Computed values

Calculations on Na3BrF2 (space group P-3m1) with PET-MAD-S 1.6 (machine-learned potential) yield a lowest zone-centre optic mode frequency (negative when imaginary) of 88.82 cm⁻¹.
With r²SCAN, we obtain for tetragonal As2 Cu1 Se2 Tl3 (space group P4̄m2, no. 115) a lowest zone-centre optic mode frequency (negative when imaginary) of 23.91 cm⁻¹, an average lattice thermal conductivity at 300 K of 3.284 W/m·K, a κph(300 K) perpendicular to the c axis of 3.571 W/m·K and an orientation-averaged phonon thermal conductivity at 300 K for isotopically pure material of 3.292 W/m·K.
Calculations on orthorhombic Al1 Co4 Ge1 In2 (space group Pmmm, no. 47) with r²SCAN yield a lowest zone-centre optic mode frequency (negative when imaginary) of 79.29 cm⁻¹.
With PET-OMAD-S (machine-learned potential), we obtain for cubic trirubidium arsenide (Rb₃As) (space group Fm3̄m, no. 225) a lowest zone-centre optic mode frequency (negative when imaginary) of 50.25 cm⁻¹.
With GGA-PBEsol, we obtain for Cr5Pb (space group Cmmm) (remark: doubtful) a lowest zone-centre optic mode frequency (negative when imaginary) of 71.73 cm⁻¹.
Calculations on InCu2Sn4 (space group R-3m) with GGA-PBEsol yield a lowest zone-centre optic mode frequency (negative when imaginary) of 53.86 cm⁻¹.
Calculations on orthorhombic Hg1 Se4 Te1 Zn4 (space group Imm2, no. 44) with LDA yield a lowest zone-centre optic mode frequency (negative when imaginary) of 28.22 cm⁻¹.
With r²SCAN, we obtain for monoclinic Au1 Ba1 Na1 Se1 Te1 (space group P2, no. 3) (-1.6% uniaxial deformation along [010]) a lowest zone-centre optic mode frequency (negative when imaginary) of 36.48 cm⁻¹, a one-third of the trace of the high-frequency dielectric tensor of 5.392 and an orientationally averaged refractive index in the long-wavelength limit of 2.322.
With HSE03, we obtain for tetragonal Al1 Cu1 Mo2 (space group P4/mmm, no. 123) a lowest zone-centre optic mode frequency (negative when imaginary) of 142.6 cm⁻¹.
Calculations on monoclinic Cu1 Ge3 Ni1 O8 (space group Cm, no. 8) (-2.25% (100) biaxial strain, out-of-plane dimension fixed) with PET-OMat-S (machine-learned potential) yield a lowest zone-centre optic mode frequency (negative when imaginary) of 148.9 cm⁻¹.
Calculations on orthorhombic I4 Li1 Na2 Tl1 (space group Cmmm, no. 65) ((010) plane strained biaxially by -0.5%) with GGA-PBEsol yield a lowest zone-centre optic mode frequency (negative when imaginary) of 31.10 cm⁻¹, a one-third of the trace of the high-frequency dielectric tensor of 4.463 and an orientationally averaged refractive index in the long-wavelength limit of 2.113.
Calculations on hexagonal Al1 O3 P1 Sr3 (space group P6₃/mmc, no. 194) with r²SCAN yield a lowest zone-centre optic mode frequency (negative when imaginary) of -135.2 cm⁻¹, a one-third of the trace of the high-frequency dielectric tensor of 4.961 and an orientationally averaged refractive index in the long-wavelength limit of 2.227.